DFT results

According to WC, the (010) surface of PbLaO$_{2}$Cl [P2$_{1}$/m] (8.2 Å thin film) (remark: doubtful: it includes the strain energy of another functional's geometry) has a surface energy of 0.53 J/m2.

At the DFT-r2SCAN level, the (100) surface of Hg5Se2Te3 [I-4m2] (6.8 Å film) shows a surface energy of 0.18 J/m2.

At the PET-MAD-S 1.6 (machine-learned potential) level, the (101) surface of ThCr2Si2-type Rh$_{2}$BaAs$_{2}$ (11.5 Å thin film) shows a surface energy of 0.90 J/m2.

According to MACE-MPA-0 (machine-learned potential), the (101) surface of PtNb$_{2}$ [I4/mcm] (6.0 Å thin film) has a surface energy of 2.04 J/m2.

At the PBEsol+D3(BJ) level, the (10-10) surface of NaKCsP [P-3m1] (13.5 Å thin film) (remark: doubtful: it includes the strain energy of another functional's geometry) shows a surface energy of 0.62 J/m2.

According to SevenNet-0 (machine-learned potential), the (110) surface of Ir$_{2}$La$_{3}$Ca$_{2}$ [C2/m] (11.2 Å thin film) has a surface energy of 0.62 J/m2.

At the PET-OMat-S (machine-learned potential) level, the (110) surface of Zr5FeZn4 [P4/mmm] (9.2 Å film) shows a surface energy of 1.52 J/m2.

According to PET-OMat-S (machine-learned potential), the (10-10) surface of Fe$_{2}$Si [P-62m] (5.6 Å thin film) has a surface energy of 2.18 J/m2.

At the DFT-PBEsol level, the (010) surface of NbP$_{2}$ [C2/m] (6.5 Å thin film) shows a surface energy of 2.04 J/m2.

At the DFT-HSE06 level, the (11-20) surface of CaMgAu2 [R-3m] (7.0 Å film) (remark: doubtful: it includes the strain energy of another functional's geometry) shows a surface energy of 0.79 J/m2.

At the DFT-PBEsol level, the (100) surface of RbMoPO5Cl [P4/nmm] (9.7 Å film) shows a surface energy of 0.42 J/m2.

At the rev-vdW-DF2 level, the (110) surface of Ag$_{2}$F$_{5}$ [C2/c] (9.6 Å thin film) (remark: doubtful: it includes the strain energy of another functional's geometry) shows a surface energy of 0.44 J/m2.

At the PET-OMat-S (machine-learned potential) level, the (110) surface of Pd8Cu [I4/mmm] (5.8 Å film) shows a surface energy of 1.47 J/m2.

According to DFT-PBEsol, the (11-20) surface of NaSe [P6$_{3}$/mmc] (4.7 Å thin film) has a surface energy of 0.32 J/m2.

According to DFT-PBEsol, the (010) surface of PbS [P2$_{1}$/m] (8.0 Å thin film) has a surface energy of 0.23 J/m2.

At the DFT-r2SCAN level, the (11-20) surface of Pt$_{2}$YBaP$_{2}$ [P-3m1] (10.3 Å thin film) shows a surface energy of 1.16 J/m2.

According to DFT-r2SCAN, the (11-20) surface of Ga$_{2}$Zn$_{2}$Ca$_{2}$Ba [R-3m] (4.5 Å thin film) has a surface energy of 0.67 J/m2.

At the DFT-r2SCAN level, the (10-10) surface of Hf6NiSe2 [P-62m] (19.0 Å film) shows a surface energy of 1.30 J/m2.

At the DFT-r2SCAN level, the (110) surface of Ta3Nb5 [P4/mmm] (6.9 Å film) shows a surface energy of 2.33 J/m2.

At the DFT-PBEsol level, the (010) surface of Ni$_{2}$CoSe$_{4}$ [C2/m] (9.0 Å thin film) shows a surface energy of 0.63 J/m2.

According to GAM, the (110) surface of Zn$_{3}$TiSc$_{2}$ [P4/mmm] (6.9 Å thin film) (remark: doubtful: it includes the strain energy of another functional's geometry) has a surface energy of 1.66 J/m2.

According to DFT-HSE06, the (110) surface of ZnPd$_{4}$Sc$_{5}$ [P4/mmm] (9.2 Å thin film) (remark: doubtful: it includes the strain energy of another functional's geometry) has a surface energy of 1.24 J/m2.

According to mBEEF, the (10-10) surface of Y3PdAl3Si2 [P-62m] (17.8 Å film) (remark: doubtful: it includes the strain energy of another functional's geometry) has a surface energy of 1.14 J/m2.

According to MACE-MPA-0 (machine-learned potential), the (100) surface of Ag$_{3}$Mg$_{4}$ [I4/mmm] (5.0 Å thin film) has a surface energy of 0.91 J/m2.

At the DFT-r2SCAN level, the (110) surface of Ag$_{3}$IrY$_{4}$ [P4/mmm] (12.4 Å thin film) shows a surface energy of 1.06 J/m2.

At the SevenNet-0 (machine-learned potential) level, the (110) surface of LaMg$_{8}$ [I4/mmm] (13.6 Å thin film) shows a surface energy of 0.56 J/m2.

At the DFT-PBEsol level, the (110) surface of ZrHfCSi [P4/mmm] (12.5 Å thin film) shows a surface energy of 1.07 J/m2.

At the DFT-HSE06 level, the (11-20) surface of ordered Ta$_{2}$Ga$_{0.5}$Al$_{0.5}$C [P-6m2] (6.2 Å thin film) (remark: doubtful: it includes the strain energy of another functional's geometry) shows a surface energy of 2.91 J/m2.

At the DFT-r2SCAN level, the (11-20) surface of Zn$_{2}$Au$_{2}$LaMg [P-3m1] (8.9 Å thin film) shows a surface energy of 1.07 J/m2.

According to DFT-PBEsol, the (100) surface of In$_{2}$Ag$_{8}$Mg [C2/m] (21.5 Å thin film) has a surface energy of 0.95 J/m2.

According to HSE12s, the (001) surface of Cu5Zn6 [Immm] (11.3 Å film) (remark: doubtful: it includes the strain energy of another functional's geometry) has a surface energy of 1.08 J/m2.

At the PET-OMat-S (machine-learned potential) level, the (001) surface of orthorhombic perovskite ScNdO$_{3}$ (11.1 Å thin film) shows a surface energy of 1.16 J/m2.